We ran HSE12 on MgCo6AsP3 (P-6m2) and found that its density of states N(E) averaged over approximately EF ± 0.4 eV is 0.275 states/eV per atom.

We ran r2SCAN meta-GGA on Cd on the Au site in CaAuGa6 (P4/mmm) (1 in every 4 substituted) and found that its lattice constant a is 4.480 Å, its unit cell dimension c is 7.913 Å, its doped-site bond distance d_avg, averaged over the 8 nearest neighbours is 2.718 Å and its per-atom volume change ΔV/V0 is 1.908 %.

We ran r2SCAN+SOC on neutral H at an interstitial site in Ta6CoSn2 (P31m) (pure-element reservoirs, 27-atom supercell) (remark: doubtful: it includes the strain energy of another functional's geometry) and found that its E_form is -0.02 eV.

When a (110)-oriented surface of Ag7Al3 (Pmm2) (4.7-Å-thick slab) is calculated with r2SCAN+D3(BJ) (remark: doubtful: it includes the strain energy of another functional's geometry), the γ_surf is 1.09 J/m2.

We ran r2SCAN+SOC on a neutral Hf vacancy (next to 3 C and 3 N) in Hf8C5N3 (R-3m) (cell size N_atoms = 32) and found that its density of states N(E) averaged over approximately EF ± 0.4 eV is 0.113 states/eV per atom.

We ran WC on a (10-10)-oriented surface of SrSn2Se3 (P-3m1) (3.7-Å-thick slab) (remark: doubtful: it includes the strain energy of another functional's geometry) and found that its γ_surf is 0.45 J/m2.

When Zr15TaHg16 (I4/mmm) is calculated with r2SCAN meta-GGA, the lattice constant a is 8.871 Å and the unit cell dimension c is 17.09 Å.

We ran DFT (PBEsol) on a (010)-oriented surface of NbCo (Pnma) (5.9-Å-thick slab) and found that its density of states N(E) averaged over approximately EF ± 0.2 eV is 1.031 states/eV per atom.

When Cd on the Ca site in CaMgY2Au4 (R-3m) (1 in every 4 substituted) is calculated with r2SCAN meta-GGA, the lattice constant a is 4.953 Å, the unit cell dimension c is 24.22 Å, the doped-site bond distance d_avg, averaged over the 8 nearest neighbours is 3.081 Å and the per-atom volume change ΔV/V0 is -1.327 %.

We ran PET-OMat-S (machine-learned potential) on the (100) surface of Pr2Pt2In (P4/mbm) (7.7 Å film) and found that its γ_surf is 1.06 J/m2.

We ran BEEF-vdW on a neutral Ni antisite on the Zr site in ZrNbNiP (P21/m) (cell size N_atoms = 32) and found that its density of states N(E) averaged over approximately EF ± 0.4 eV is 0.746 states/eV per atom.

We ran DFT-LDA on the (010) surface of Zr2Co2Al (Immm) (15.6 Å film) (remark: doubtful: it includes the strain energy of another functional's geometry) and found that its γ_surf is 2.33 J/m2.

When ordered Zr0.25Ti0.75CoNiZn (I222) is calculated with SevenNet-0 (machine-learned potential) (remark: doubtful: it relaxed to a cell whose proportions differ from the given one's by over 8%), the Voigt–Reuss–Hill shear modulus is 26.64 GPa, the Young's modulus E in the Hill approximation is 75.83 GPa, the frequency of the highest optical mode at Γ in the computed cell is 237.6 cm-1, the E_mix (ref. TiCoNiZn and ZrCoNiZn, both I-4m2) is -5.965 meV per atom, the Poisson's ratio (Hill) is 0.423 and the longitudinal sound velocity vl (polycrystalline) is 5.058 km/s.

When a (100)-oriented surface of Ni3Sb (I4/mmm) (7.3-Å-thick slab) is calculated with HISS, the calculated Eg is 0.00 eV.

We ran GW (G0W0@r2SCAN) on NbV3O10 (P1) and found that its calculated Eg is 3.02 eV.

When RbKMg2BiSb (Imm2) is calculated with PBEsol0, the calculated Eg is 1.90 eV.